Computed values

In4CuAu [#97], (100) face, 6.8 Å thick / DFT-PBEsol / work function Φ 4.18 eV
ordered W0.5Mo0.5VO5 [#81] / PBE+D3(BJ) / largest local magnetic moment (spin contribution) 0.886 μB